[MEAM (force field)] V (vanadium) in Pm3̄n: E − E_bcc = -9.44 meV/atom